DFT results

Within a calculation of effective masses (r2SCAN on HSE06+D3's structure, without spin-orbit coupling), NaGaSe2 in No. 140 is found to have an average hole effective mass of 0.64 m0, a conduction-band density of states effective mass of 0.34 m0, an electron effective mass in the lightest direction of 0.28 m0, an electron effective mass in the heaviest direction of 0.39 m0, an energy separation to the next conduction band at the CBM of 2.38 eV and a hole DOS mass of 1.85 m0.